## MgPt2Al (I4/mmm)
PET-OMat-S (machine-learned potential) results
lowest zone-center optical phonon frequency (negative if imaginary): 65.59 cm⁻¹

## RbLiZnS2 (C2/c), +4.5% (100) biaxial strain, out-of-plane dimension fixed
PBEsol results
lowest zone-center optical phonon frequency (negative if imaginary): 38.84 cm⁻¹
mean clamped-ion dielectric constant: 4.359
n_avg (long-wavelength limit, mean over directions): 2.088

## K2AlTlTe4 (I-42m)
LDA results
lowest zone-center optical phonon frequency (negative if imaginary): 40.19 cm⁻¹

## MnFeNiGa (F-43m), at 10 GPa
HSE06 results
remark: doubtful: the run may have ended in a false, metastable or unconverged electronic or spin state
lowest zone-center optical phonon frequency (negative if imaginary): -99.70 cm⁻¹